| Compound | Space group | System | Method | Remark | Result | observed |
|---|---|---|---|---|---|---|
| Fe2CoPd | No. 63 | (0 0 1) surface plane, 4.0 Å thick film | PBEsol | - | DOS near E_F (about ±0.2 eV) 0.948 states/eV per atom; spin polarisation near the Fermi level -63.26 %; largest local magnetic moment (spin contribution) 2.984 Bohr magnetons | - |
| Au4Cu | No. 166 | (10-11) surface plane, 10.1 Å thick film | PBEsol | - | DOS near E_F (about ±0.2 eV) 0.315 states/eV per atom | - |
| NaPF6 | No. 148 | neutral V_P defect, 32-atom supercell | PBEsol | - | net spin magnetisation per cell 5 Bohr magnetons; largest local magnetic moment (spin contribution) 0.631 Bohr magnetons | - |
| ordered W0.5Mo0.5Si2 | No. 65 | (1 0 0) surface plane, 4.5 Å thick film | r2SCAN | - | calculated VBM–CBM gap 0.00 eV | - |
| epsilon-GaSe | - | two-dimensional (2D) nanosheet, 2 monolayers | PBEsol+D3(BJ) | - | electron affinity 4.08 eV | GaSe (phase not stated): electron affinity 3.35 eV |
| β-MoGe2 | I4/mmm | (001) surface, 8.2 Å film | PET-OMAD-S (machine-learned potential) | - | surface energy 1.63 J/m2 | - |
| SnF2 | No. 92 | (0 0 1) surface plane, 8.5 Å thick film | PBE | - | surface energy 0.04 J/m2 | - |
| alpha-quartz SiO2 | P3221 | (0001) surface, 9.1 Å film | LDA | doubtful: it includes the strain energy of another functional's geometry | surface energy 2.54 J/m2 | SiO2 (quartz, P3121): mean surface energy 0.78 J/m² (powder) |
| GeAsSe | - | In_Ge defect (site 2 of 2) in a sheet, 1 in every 8 substituted | LDA | doubtful | calculated gap between the highest occupied and lowest unoccupied levels 0.022 eV | - |
| ordered In0.8Ga0.2As | No. 8 | Ge_As defect (site 1 of 5), 1 in every 15 substituted | PET-OMAD-S (machine-learned potential) | - | substitution energy E_sub 1.11 eV | - |
| InGa3O6 | Cm | neutral O vacancy (site 2 of 6), 30-atom cell | PBE | - | calculated widest DOS gap near the Fermi level E_F 1.946 eV; calculated gap between the highest occupied and lowest unoccupied levels 1.946 eV | (In0.25Ga0.75)2O3 (alloy): band gap 4.55 eV (PLD film) |
| ZnO | - | slab cut parallel to the (100) plane, thickness ≈ 11 Å, Mg substituted for the outermost Zn | HSEsol | - | electron affinity 3.41 eV | - |